Simulation summary

Crystal  System  Theory  Remark  Magnetic moment of the Mn solute [Bohr magnetons]
Mn substitutionals on Ti sites at the (113) TB in C54 TiSi2  1.4 solute atoms per square nanometre, a-axis shortest, c-axis longest  LDA  the functionals differ on the solute's moment  0.00